Calculated properties

CuAlTe2 in R3m was studied in DFT-LDA, where its density of states within about 0.4 eV of the Fermi level equals 0.134 states/eV per atom.